Simulation summary

When a single Cu adatom at an Sb-substituted A-type step of Cu(111), with every second edge atom replaced by Sb is calculated with transition-state theory on PBEsol with r²SCAN+rVV10's prefactor (remark: the same calculation in r2SCAN+rVV10 missed its lab check on barriers; the adatom is metastable, as it's lower once it enters or rearranges the surface; the added element's arrangement is assumed), the rate constant k(25 °C) per path for terrace hops is 6.2e+10 s⁻¹.